Relaxed structures from a DFT study of these cases:
- In on Si's site with added H near the interface of SiO2 on Si(001) (model 3)
- In on Si's site near the interface of SiO2 on Si(001) (model 3)

They can include metastable forms and reference structures, such as a clean host or a free molecule. Learned potentials proposed many of the starting structures, and made any amorphous part.

A periodic cell (H7InO69Si132, charge -2), relaxed in r2SCAN:
209
Lattice="10.8886 0 0 0 10.8886 0 0.5359 0.1607 30.0152" pbc="T T T"
O 2.812 8.201 0.127
O 8.32 2.716 0.216
Si 4.392 4.118 0.624
Si 1.658 7.11 0.592
Si 3.929 9.324 0.616
Si 1.289 1.292 0.703
Si 7.452 7.391 0.743
Si 9.139 9.112 0.724
Si 7.247 1.578 0.755
Si 9.437 3.783 0.81
Si 2.816 5.421 1.836
Si 8.329 5.531 1.939
Si 0.09 8.218 1.948
Si 5.579 8.218 1.924
Si 2.833 0.044 1.957
Si 5.673 2.781 2.037
Si 8.297 10.856 2.075
Si 0.044 2.626 2.156
Si 4.226 6.77 3.246
Si 4.23 1.393 3.317
Si 1.489 4.093 3.308
Si 1.457 9.574 3.33
Si 6.989 4.175 3.369
Si 9.717 6.798 3.358
Si 6.844 9.573 3.393
Si 9.631 1.274 3.5
Si 2.854 8.16 4.619
Si 2.857 2.746 4.678
Si 8.292 2.75 4.734
Si 0.164 5.442 4.723
Si 5.566 5.472 4.7
Si 8.283 8.173 4.677
Si 5.536 0.047 4.751
Si 0.147 10.854 4.798
Si 4.177 9.521 6.047
Si 1.504 1.382 6.076
Si 6.92 1.406 6.089
Si 4.219 4.1 6.055
Si 9.677 4.082 6.08
Si 1.526 6.822 6.052
Si 6.935 6.822 6.064
Si 9.637 9.502 6.097
Si 11.02 2.721 7.445
Si 5.566 2.753 7.441
Si 8.302 5.445 7.421
Si 2.875 5.462 7.426
Si 0.139 8.153 7.428
Si 5.56 8.179 7.416
Si 2.843 10.891 7.425
Si 8.292 10.914 7.429
Si 4.206 1.372 8.774
Si 9.652 1.367 8.824
Si 1.511 4.083 8.768
Si 6.947 4.092 8.803
Si 4.228 6.817 8.817
Si 9.68 6.786 8.784
Si 1.484 9.533 8.793
Si 6.916 9.552 8.764
Si 2.857 2.727 10.138
Si 11.053 5.424 10.133
Si 8.291 8.175 10.084
Si 5.556 10.908 10.128
Si 8.287 2.733 10.193
Si 5.597 5.445 10.173
Si 2.847 8.186 10.169
Si 11.028 10.888 10.173
Si 1.513 1.371 11.527
Si 6.859 1.372 11.526
Si 4.211 4.076 11.51
Si 9.707 4.094 11.517
Si 1.52 6.77 11.518
Si 6.984 6.832 11.491
Si 9.633 9.5 11.478
Si 4.2 9.584 11.526
Si 8.389 5.514 12.827
Si 10.973 8.095 12.824
Si 5.598 8.207 12.811
Si 8.237 10.851 12.805
Si 5.46 2.679 12.907
Si 11.109 2.774 12.882
Si 2.879 5.41 12.906
Si 2.833 10.905 12.958
Si 9.663 1.307 14.048
Si 1.435 9.415 14.141
Si 4.263 6.888 14.189
Si 6.944 9.488 14.247
Si 1.722 3.932 14.318
Si 9.706 6.772 14.301
Si 4.197 1.346 14.374
In 6.944 4.136 14.392
Si 10.916 10.762 15.386
Si 0.28 5.35 15.501
Si 2.824 8.149 15.517
Si 8.522 2.589 15.61
Si 8.318 8.161 15.636
Si 5.664 10.89 15.642
Si 5.676 5.869 15.753
O 1.085 0.907 16.099
Si 3.603 2.526 16.373
Si 10.207 3.673 16.793
Si 4.058 9.621 16.833
Si 7.344 1.129 16.948
Si 1.789 6.508 16.877
Si 9.426 9.753 16.912
Si 4.253 4.647 17.006
H 4.594 1.705 17.17
Si 0.854 2.019 17.256
Si 6.935 7.172 17.291
O 2.379 2.463 17.524
O 2.925 5.499 17.494
O 8.327 10.818 17.527
H 3.134 10.538 17.561
H 9.789 4.078 18.149
O 6.824 2.053 18.215
O 1.097 7.195 18.196
O 10.041 9.001 18.245
O 5.146 4.25 18.346
Si 5.417 8.586 18.382
O 11.084 1.186 18.511
Si 6.404 3.437 18.934
Si 10.657 7.679 18.947
O 7.681 4.445 19.037
O 9.592 6.455 18.999
Si 8.016 6.041 19.145
O 5.96 9.879 19.28
O 4.776 7.565 19.532
Si 10.892 1.238 20.095
O 5.94 3.039 20.43
O 9.316 1.201 20.534
O 11.082 8.129 20.456
O 0.692 2.596 20.622
O 7.726 6.392 20.739
O 0.687 10.792 20.74
Si 5.637 10.413 20.766
O 4.63 0.783 20.858
O 3.299 3.012 20.972
Si 4.565 7.679 21.126
Si 4.739 2.351 21.238
O 1.587 4.967 21.377
Si 10.936 9.446 21.372
O 7.025 10.902 21.426
Si 1.805 3.345 21.503
O 3.034 7.277 21.478
Si 8.592 0.252 21.632
O 4.932 9.195 21.589
O 9.352 9.71 21.635
O 5.495 6.669 21.982
Si 7.006 6.137 22.16
Si 2.32 6.08 22.288
O 7.003 4.577 22.637
O 5.179 2.569 22.794
O 0.779 9.192 22.791
O 1.558 2.811 23.013
O 8.767 0.948 23.081
O 3.457 5.257 23.103
O 1.323 6.696 23.401
O 7.683 6.989 23.372
Si 6.207 3.531 23.591
H 2.035 3.219 23.742
Si 0.658 8.066 23.934
O 10.013 7.752 24.254
O 7.209 2.582 24.439
Si 8.08 1.219 24.502
Si 3.917 5.137 24.631
O 5.354 4.41 24.66
Si 8.572 7.233 24.694
O 7.16 10.821 24.922
O 2.759 4.206 25.296
O 4.015 6.59 25.321
O 1.356 8.592 25.28
O 8.716 5.829 25.511
O 9.292 1.439 25.553
O 7.955 8.383 25.67
O 5.432 8.832 25.712
H 2.814 10.592 25.814
Si 6.874 9.566 25.914
O 0.748 2.699 26.137
Si 4.53 7.669 26.413
Si 2.134 9.439 26.413
Si 10.151 2.249 26.645
Si 2.029 3.576 26.589
O 9.358 3.629 26.982
Si 8.963 5.206 26.984
O 3.245 8.42 27.054
O 3.105 2.623 27.323
O 5.283 4.153 27.404
O 6.92 10.185 27.417
O 5.388 6.835 27.516
O 1.087 9.981 27.524
O 1.619 4.8 27.551
O 5.361 1.447 27.718
O 10.175 6.048 27.687
O 7.592 5.368 27.816
O 10.365 1.216 27.883
Si 4.558 2.822 28.001
Si 6.009 5.447 28.088
Si 6.142 0.237 28.481
Si 0.575 5.537 28.54
Si 11.025 10.779 28.565
O 9.913 9.754 29.156
O 1.379 6.732 29.268
H 7.698 7.322 29.323
O 5.086 10.199 29.284
O 7.207 0.943 29.459
O 4.406 3.116 29.584
O 10.912 4.442 29.581
H 2.334 2.387 29.711
O 5.752 5.36 29.689
O 0.969 0.331 29.871

A periodic cell (H7InO69Si132, charge -1, net moment 1 μB), relaxed in r2SCAN:
209
Lattice="10.8886 0 0 0 10.8886 0 0.5359 0.1607 30.0152" pbc="T T T"
O 2.811 8.184 0.134
O 8.322 2.695 0.228
Si 4.389 4.107 0.629
Si 1.654 7.096 0.595
Si 3.932 9.306 0.611
Si 1.283 1.28 0.712
Si 9.134 9.093 0.729
Si 7.247 1.558 0.76
Si 9.434 3.768 0.818
Si 7.447 7.371 0.753
Si 2.81 5.405 1.843
Si 8.32 5.511 1.95
Si 5.573 8.2 1.931
Si 2.83 0.024 1.955
Si 5.669 2.762 2.038
Si 0.085 8.199 1.954
Si 8.293 10.836 2.083
Si 0.042 2.615 2.167
Si 4.226 1.374 3.316
Si 1.486 4.078 3.319
Si 4.218 6.753 3.254
Si 1.453 9.556 3.332
Si 6.98 4.151 3.378
Si 9.711 6.779 3.363
Si 6.838 9.554 3.4
Si 9.628 1.255 3.505
Si 2.845 8.14 4.626
Si 2.854 2.723 4.684
Si 8.284 2.725 4.742
Si 0.155 5.422 4.73
Si 5.555 5.449 4.706
Si 8.276 8.152 4.681
Si 5.527 0.028 4.755
Si 0.141 10.831 4.803
Si 1.5 1.357 6.08
Si 6.911 1.38 6.098
Si 4.208 4.078 6.066
Si 9.668 4.06 6.085
Si 1.514 6.802 6.06
Si 6.927 6.798 6.066
Si 4.168 9.502 6.052
Si 9.628 9.478 6.102
Si 5.56 2.732 7.448
Si 11.012 2.694 7.443
Si 2.854 5.436 7.435
Si 8.293 5.425 7.425
Si 11.012 8.127 7.438
Si 5.549 8.153 7.412
Si 2.832 10.866 7.435
Si 8.278 10.881 7.438
Si 9.648 1.338 8.818
Si 4.195 1.355 8.775
Si 1.482 4.06 8.78
Si 6.941 4.076 8.81
Si 4.213 6.796 8.812
Si 9.662 6.764 8.801
Si 1.468 9.505 8.804
Si 6.902 9.511 8.773
Si 2.84 2.71 10.138
Si 8.273 8.139 10.113
Si 5.538 10.877 10.115
Si 8.291 2.708 10.183
Si 5.586 5.436 10.169
Si 11.02 5.393 10.159
Si 2.833 8.153 10.175
Si 11.005 10.855 10.18
Si 1.508 1.335 11.515
Si 6.874 1.333 11.482
Si 4.21 4.059 11.495
Si 1.497 6.74 11.53
Si 6.955 6.799 11.529
Si 9.615 9.469 11.502
Si 4.178 9.564 11.516
Si 9.667 4.067 11.558
Si 5.494 2.652 12.829
Si 10.943 8.047 12.847
Si 5.58 8.217 12.815
Si 8.22 10.838 12.815
Si 11.073 2.697 12.875
Si 2.922 5.432 12.909
Si 8.308 5.446 12.903
Si 2.817 10.878 12.949
Si 9.64 1.274 14.084
Si 1.4 9.398 14.142
Si 4.256 6.934 14.225
Si 4.203 1.369 14.311
Si 1.589 4.035 14.262
Si 9.644 6.746 14.337
Si 6.895 9.517 14.26
In 6.826 4.032 14.573
Si 10.893 10.73 15.412
Si 2.798 8.186 15.541
Si 11.113 5.377 15.613
Si 8.284 8.192 15.643
Si 8.579 2.577 15.672
Si 3.184 2.975 15.742
H 5.534 3.048 15.663
Si 5.617 10.939 15.655
Si 5.682 5.973 15.798
O 1.094 0.87 16.082
Si 10.265 3.615 16.891
Si 4.201 4.701 16.933
Si 1.778 6.565 16.924
Si 4.024 9.664 16.862
Si 9.402 9.75 16.942
Si 7.32 1.133 16.963
O 2.53 2.482 17.23
Si 0.979 1.978 17.256
Si 6.928 7.244 17.326
O 2.917 5.557 17.532
O 8.292 10.812 17.537
H 3.121 10.593 17.598
O 6.747 2.001 18.237
O 4.997 4.052 18.209
O 1.072 7.24 18.23
H 9.842 3.981 18.258
O 9.986 8.995 18.282
Si 5.391 8.627 18.406
O 0.45 1.165 18.568
Si 6.315 3.418 18.879
O 7.565 4.469 18.89
O 9.569 6.428 18.972
Si 10.614 7.676 18.983
Si 7.984 6.035 19.126
O 5.942 9.921 19.276
O 4.77 7.595 19.549
Si 10.975 1.219 20.134
O 5.888 3.126 20.407
O 9.374 1.168 20.474
O 11.031 8.11 20.493
O 0.694 2.599 20.691
O 7.724 6.323 20.726
O 4.644 0.822 20.848
Si 5.647 10.452 20.771
O 0.725 10.761 20.794
O 3.284 3.023 21.007
Si 4.579 7.708 21.153
Si 4.736 2.386 21.251
O 1.595 4.988 21.411
Si 10.934 9.43 21.421
O 7.051 10.944 21.386
O 3.053 7.296 21.51
Si 8.617 0.279 21.611
Si 1.803 3.368 21.564
O 4.954 9.229 21.597
O 9.355 9.726 21.671
O 5.525 6.698 21.986
Si 7.021 6.127 22.169
Si 2.35 6.09 22.323
O 7.006 4.574 22.658
O 5.205 2.572 22.796
O 0.778 9.163 22.83
O 8.774 1.012 23.042
O 1.56 2.843 23.073
O 3.496 5.256 23.113
O 7.729 6.983 23.356
O 1.371 6.691 23.455
Si 6.22 3.527 23.619
H 2.023 3.257 23.807
Si 0.679 8.047 23.985
O 10.042 7.703 24.3
Si 8.104 1.218 24.488
O 7.218 2.574 24.463
O 5.363 4.397 24.688
Si 3.932 5.133 24.652
Si 8.584 7.209 24.707
O 7.201 10.802 24.89
O 2.762 4.21 25.308
O 4.031 6.588 25.335
O 1.371 8.595 25.322
O 9.324 1.422 25.53
O 8.687 5.801 25.521
O 7.966 8.369 25.667
O 5.448 8.829 25.705
Si 6.893 9.562 25.899
H 2.829 10.598 25.852
O 0.759 2.691 26.145
Si 4.555 7.668 26.422
Si 2.159 9.438 26.451
Si 10.162 2.23 26.641
Si 2.038 3.567 26.6
O 9.357 3.601 26.982
Si 8.961 5.177 26.991
O 3.276 8.419 27.076
O 3.116 2.609 27.324
O 5.286 4.146 27.417
O 6.932 10.19 27.399
O 5.419 6.83 27.52
O 1.632 4.782 27.574
O 1.115 9.967 27.571
O 5.367 1.438 27.732
O 10.181 6.023 27.677
O 7.604 5.338 27.847
O 10.366 1.192 27.876
Si 4.563 2.812 28.009
Si 6.019 5.437 28.1
Si 6.151 0.222 28.478
Si 0.574 5.522 28.545
Si 11.022 10.764 28.58
O 9.908 9.734 29.163
O 1.371 6.722 29.276
H 7.694 7.301 29.334
O 5.101 10.172 29.281
O 7.214 0.917 29.467
O 4.402 3.106 29.593
O 10.906 4.435 29.593
H 2.332 2.364 29.711
O 5.746 5.355 29.701
O 0.933 0.328 29.904

A periodic cell (H7InO69Si132), relaxed in r2SCAN:
209
Lattice="10.8886 0 0 0 10.8886 0 0.5359 0.1607 30.0152" pbc="T T T"
O 2.813 8.183 0.137
O 8.324 2.697 0.227
Si 4.386 4.105 0.628
Si 1.655 7.095 0.59
Si 3.932 9.306 0.61
Si 1.282 1.276 0.707
Si 7.447 7.371 0.743
Si 9.133 9.091 0.722
Si 7.247 1.56 0.754
Si 9.44 3.768 0.81
Si 2.81 5.406 1.839
Si 8.325 5.513 1.937
Si 0.085 8.2 1.946
Si 5.576 8.199 1.924
Si 2.832 0.026 1.951
Si 5.671 2.762 2.034
Si 8.295 10.836 2.075
Si 0.047 2.616 2.161
Si 4.221 6.753 3.244
Si 4.227 1.375 3.31
Si 1.487 4.079 3.313
Si 1.454 9.557 3.321
Si 6.985 4.155 3.363
Si 9.713 6.78 3.354
Si 6.84 9.555 3.391
Si 9.63 1.256 3.494
Si 2.848 8.142 4.611
Si 5.529 0.028 4.746
Si 2.855 2.724 4.675
Si 8.286 2.73 4.725
Si 0.157 5.424 4.721
Si 5.563 5.45 4.691
Si 8.278 8.154 4.67
Si 0.144 10.832 4.79
Si 4.218 4.079 6.049
Si 1.52 6.805 6.044
Si 4.168 9.501 6.039
Si 1.499 1.357 6.069
Si 6.914 1.387 6.081
Si 9.668 4.061 6.071
Si 6.93 6.799 6.054
Si 9.633 9.482 6.088
Si 5.561 2.731 7.436
Si 11.009 2.695 7.429
Si 2.869 5.441 7.412
Si 8.297 5.426 7.411
Si 0.132 8.132 7.419
Si 5.552 8.153 7.398
Si 2.831 10.863 7.42
Si 8.285 10.894 7.415
Si 1.5 4.059 8.742
Si 6.91 9.523 8.738
Si 4.195 1.349 8.759
Si 9.646 1.342 8.813
Si 6.943 4.076 8.794
Si 4.217 6.797 8.802
Si 9.674 6.767 8.775
Si 1.47 9.506 8.793
Si 2.83 2.699 10.114
Si 11.057 5.399 10.114
Si 8.288 8.162 10.067
Si 5.54 10.867 10.093
Si 8.286 2.714 10.178
Si 5.591 5.434 10.157
Si 2.838 8.157 10.165
Si 11.008 10.858 10.17
Si 1.507 1.333 11.514
Si 6.859 1.323 11.472
Si 4.186 4.056 11.466
Si 9.709 4.081 11.501
Si 1.5 6.747 11.518
Si 6.967 6.836 11.469
Si 9.615 9.475 11.486
Si 4.186 9.561 11.511
Si 5.387 2.588 12.812
Si 8.412 5.554 12.79
Si 10.958 8.07 12.837
Si 5.601 8.215 12.803
Si 8.209 10.83 12.803
Si 11.055 2.689 12.867
Si 2.908 5.41 12.892
Si 2.817 10.866 12.95
Si 9.642 1.236 14.082
In 7.123 3.851 14.094
Si 1.437 9.373 14.149
Si 1.565 4.028 14.249
Si 4.293 6.881 14.184
Si 9.67 6.776 14.328
Si 6.896 9.514 14.261
Si 4.173 1.331 14.355
Si 10.911 10.699 15.414
Si 2.826 8.118 15.54
H 6.706 5.09 15.595
Si 11.088 5.365 15.604
Si 8.277 8.183 15.643
Si 8.537 2.521 15.681
Si 3.101 2.943 15.733
Si 5.602 10.9 15.681
Si 5.598 6.049 15.956
O 1.065 0.884 16.087
Si 10.205 3.619 16.876
Si 1.762 6.519 16.929
Si 4 9.63 16.874
Si 9.414 9.723 16.944
Si 7.304 1.086 17
Si 4.165 4.611 16.962
O 2.455 2.512 17.241
Si 0.911 1.981 17.269
Si 6.944 7.313 17.401
O 2.885 5.479 17.523
H 3.054 10.564 17.546
O 8.303 10.782 17.542
O 4.994 3.936 18.186
H 9.775 3.994 18.237
O 1.078 7.202 18.238
O 6.782 1.974 18.273
O 10 8.961 18.27
Si 5.369 8.664 18.456
O 0.385 1.162 18.569
Si 6.323 3.385 18.915
O 7.53 4.483 18.887
O 9.568 6.41 18.981
Si 10.623 7.653 18.997
Si 7.983 6.034 19.166
O 5.904 9.966 19.303
O 4.769 7.606 19.575
Si 10.957 1.222 20.15
O 5.89 3.117 20.436
O 9.362 1.182 20.505
O 11.032 8.108 20.496
O 0.706 2.603 20.67
O 7.733 6.312 20.756
Si 5.632 10.467 20.82
O 0.715 10.76 20.787
O 4.624 0.831 20.899
O 3.285 3.048 21.01
Si 4.574 7.708 21.187
Si 4.723 2.398 21.29
O 1.584 4.994 21.421
Si 10.929 9.43 21.428
O 7.044 10.952 21.411
O 3.048 7.295 21.524
Si 8.613 0.281 21.641
Si 1.798 3.375 21.568
O 4.952 9.229 21.627
O 9.348 9.725 21.667
O 5.527 6.693 21.998
Si 7.022 6.123 22.203
Si 2.341 6.09 22.342
O 7.009 4.57 22.678
O 5.191 2.589 22.828
O 0.777 9.164 22.831
O 8.777 1.004 23.07
O 1.55 2.831 23.066
O 3.492 5.256 23.122
O 7.726 6.99 23.376
O 1.364 6.696 23.469
Si 6.219 3.534 23.65
H 2.002 3.241 23.811
Si 0.677 8.056 23.998
O 10.038 7.718 24.307
Si 8.097 1.212 24.514
O 7.213 2.57 24.482
O 5.366 4.417 24.706
Si 3.924 5.133 24.666
Si 8.586 7.215 24.727
O 7.189 10.796 24.896
O 2.76 4.192 25.303
O 4.007 6.588 25.349
O 1.373 8.612 25.326
O 8.695 5.802 25.528
O 9.312 1.413 25.56
O 7.964 8.369 25.686
O 5.444 8.82 25.706
Si 6.885 9.557 25.909
H 2.836 10.61 25.86
O 0.751 2.686 26.146
Si 4.545 7.668 26.431
Si 2.162 9.452 26.458
Si 2.03 3.562 26.601
Si 10.158 2.231 26.658
O 9.356 3.604 26.994
Si 8.958 5.179 27.001
O 3.274 8.429 27.087
O 3.104 2.608 27.334
O 5.274 4.147 27.423
O 6.924 10.189 27.405
O 5.409 6.83 27.527
O 1.623 4.789 27.559
O 1.117 9.98 27.576
O 5.361 1.441 27.733
O 10.171 6.028 27.694
O 7.595 5.338 27.847
O 10.369 1.203 27.899
Si 4.554 2.811 28.013
Si 6.011 5.436 28.102
Si 6.145 0.226 28.479
Si 0.575 5.523 28.542
Si 11.021 10.767 28.587
O 9.904 9.732 29.159
O 1.375 6.72 29.274
H 7.691 7.301 29.325
O 5.097 10.177 29.285
O 7.211 0.921 29.466
O 4.395 3.102 29.599
O 10.92 4.429 29.592
H 2.325 2.35 29.695
O 5.743 5.354 29.706
O 0.924 0.315 29.924

A periodic cell (H7InO69Si132), relaxed in r2SCAN:
209
Lattice="10.8886 0 0 0 10.8886 0 0.5359 0.1607 30.0152" pbc="T T T"
O 2.806 8.189 0.136
O 8.317 2.701 0.229
Si 4.382 4.107 0.625
Si 1.648 7.1 0.589
Si 3.927 9.311 0.608
Si 1.276 1.286 0.706
Si 7.441 7.378 0.748
Si 9.129 9.096 0.728
Si 7.242 1.562 0.754
Si 9.429 3.774 0.813
Si 2.805 5.411 1.838
Si 2.826 0.033 1.949
Si 8.318 5.52 1.943
Si 5.569 8.207 1.928
Si 5.666 2.767 2.035
Si 0.081 8.206 1.95
Si 8.29 10.843 2.079
Si 0.039 2.624 2.163
Si 4.213 6.761 3.246
Si 4.221 1.382 3.312
Si 1.48 4.088 3.315
Si 1.449 9.566 3.323
Si 6.978 4.163 3.368
Si 9.707 6.787 3.358
Si 6.833 9.563 3.395
Si 9.623 1.266 3.499
Si 2.842 8.153 4.616
Si 2.851 2.733 4.677
Si 8.28 2.741 4.733
Si 0.153 5.434 4.726
Si 5.556 5.461 4.695
Si 8.273 8.163 4.674
Si 5.523 0.038 4.752
Si 0.138 10.844 4.793
Si 4.162 9.512 6.047
Si 1.495 1.368 6.072
Si 6.907 1.398 6.088
Si 4.212 4.09 6.052
Si 9.664 4.074 6.08
Si 1.514 6.817 6.051
Si 6.923 6.811 6.059
Si 9.626 9.494 6.09
Si 5.555 2.745 7.442
Si 11.01 2.708 7.435
Si 8.289 5.441 7.419
Si 2.868 5.455 7.417
Si 11.013 8.147 7.424
Si 5.547 8.166 7.407
Si 2.826 10.877 7.428
Si 8.279 10.904 7.421
Si 1.497 4.079 8.75
Si 4.184 1.369 8.768
Si 9.646 1.352 8.813
Si 6.936 4.09 8.803
Si 4.216 6.807 8.813
Si 9.659 6.791 8.783
Si 1.465 9.517 8.8
Si 6.896 9.545 8.75
Si 2.828 2.724 10.129
Si 11.047 5.424 10.112
Si 8.27 8.184 10.082
Si 5.527 10.892 10.108
Si 8.286 2.723 10.175
Si 5.589 5.444 10.176
Si 2.836 8.169 10.171
Si 11.004 10.87 10.178
Si 1.506 1.346 11.519
Si 6.867 1.338 11.477
Si 4.197 4.061 11.5
Si 9.714 4.088 11.487
Si 1.499 6.755 11.52
Si 6.968 6.844 11.494
Si 9.611 9.489 11.499
Si 4.181 9.573 11.522
Si 5.444 2.6 12.848
Si 8.443 5.543 12.793
Si 10.956 8.077 12.835
Si 5.572 8.215 12.826
Si 8.192 10.839 12.817
Si 11.065 2.729 12.859
Si 2.905 5.437 12.911
Si 2.813 10.885 12.958
Si 9.58 1.346 14.053
In 6.699 4.361 14.14
Si 1.364 9.444 14.145
Si 4.208 6.953 14.234
Si 1.573 4.036 14.265
Si 9.677 6.783 14.333
Si 6.888 9.51 14.274
Si 4.182 1.348 14.358
Si 10.83 10.779 15.407
Si 11.094 5.372 15.617
Si 2.735 8.198 15.555
Si 8.274 8.171 15.648
Si 3.12 2.951 15.746
H 7.611 3.592 15.707
Si 5.582 10.89 15.69
Si 8.619 2.475 15.844
Si 5.638 5.956 15.801
O 1.053 0.889 16.086
Si 4.189 4.652 16.913
Si 1.761 6.538 16.94
Si 3.984 9.631 16.899
Si 10.293 3.636 16.968
Si 9.394 9.717 16.951
Si 7.263 1.037 17.06
Si 0.965 1.958 17.298
O 2.508 2.467 17.254
Si 6.917 7.213 17.328
O 2.908 5.512 17.5
H 3.101 10.58 17.632
O 8.259 10.731 17.588
O 5.008 3.987 18.158
O 6.721 1.954 18.298
H 9.877 4.003 18.335
O 1.078 7.17 18.275
O 10.038 8.964 18.253
Si 5.371 8.59 18.422
O 0.425 1.133 18.585
Si 6.3 3.396 18.91
O 7.556 4.439 18.884
O 9.548 6.419 18.975
Si 10.618 7.648 19.004
Si 7.969 6.009 19.142
O 5.92 9.897 19.268
O 4.764 7.555 19.557
Si 10.959 1.196 20.16
O 5.845 3.151 20.428
O 9.357 1.14 20.481
O 11.015 8.098 20.507
O 0.675 2.585 20.691
O 7.699 6.293 20.731
O 4.647 0.817 20.835
Si 5.633 10.432 20.771
O 0.717 10.743 20.812
O 3.256 2.993 21.033
Si 4.559 7.685 21.165
Si 4.713 2.373 21.276
O 1.575 4.971 21.418
Si 10.928 9.412 21.449
O 7.043 10.906 21.378
O 3.032 7.273 21.508
Si 8.603 0.256 21.629
Si 1.775 3.352 21.585
O 4.925 9.214 21.585
O 9.35 9.709 21.695
O 5.51 6.685 21.997
Si 7.003 6.106 22.187
Si 2.334 6.07 22.334
O 6.989 4.553 22.665
O 5.199 2.545 22.812
O 0.784 9.141 22.846
O 8.75 1.009 23.045
O 1.515 2.829 23.087
O 3.487 5.237 23.112
O 7.713 6.969 23.36
O 1.364 6.671 23.47
Si 6.208 3.51 23.637
H 1.97 3.242 23.829
Si 0.669 8.025 24.004
O 10.026 7.686 24.287
Si 8.095 1.209 24.502
O 7.207 2.564 24.482
O 5.348 4.385 24.695
Si 3.918 5.123 24.657
Si 8.572 7.196 24.713
O 7.195 10.79 24.893
O 2.745 4.201 25.305
O 4.02 6.581 25.332
O 1.345 8.569 25.348
O 9.322 1.412 25.533
O 8.675 5.787 25.522
O 7.959 8.357 25.67
O 5.441 8.82 25.703
H 2.812 10.577 25.833
Si 6.886 9.55 25.904
O 0.751 2.688 26.153
Si 4.548 7.66 26.421
Si 2.15 9.427 26.456
Si 10.155 2.224 26.647
Si 2.03 3.562 26.606
O 9.346 3.593 26.987
Si 8.954 5.17 26.994
O 3.272 8.412 27.079
O 3.112 2.605 27.326
O 5.283 4.143 27.42
O 6.927 10.182 27.401
O 5.414 6.824 27.517
O 1.633 4.781 27.578
O 1.12 9.97 27.582
O 5.366 1.437 27.73
O 10.177 6.018 27.671
O 10.359 1.188 27.883
O 7.601 5.337 27.856
Si 4.56 2.808 28.009
Si 6.015 5.434 28.101
Si 6.148 0.221 28.476
Si 0.571 5.524 28.54
Si 11.019 10.764 28.584
O 9.904 9.731 29.163
O 1.363 6.727 29.273
H 7.685 7.309 29.329
O 5.097 10.175 29.282
O 7.211 0.916 29.467
O 4.397 3.101 29.595
O 10.905 4.44 29.593
H 2.321 2.366 29.701
O 5.738 5.357 29.703
O 0.92 0.328 29.916
